With HSE06-D3(BJ)//r²SCAN+rVV10, we obtain for the reaction N-AlMe2* + NH2 → N-AlMe(CH2)* + NH3 (hydrogen abstraction by a radical; following N-H* + AlMe3 → N-AlMe2* + CH4; the grafted Al is bonded to one N and one NH2 of the surface) on AlN(10-10) with every surface Al capped by one NH<sub>2</sub> and every surface N by one H (0.93 nm² supercell) (remark: not checked against measurements) a forward barrier from the adsorbed state of 0.39 eV.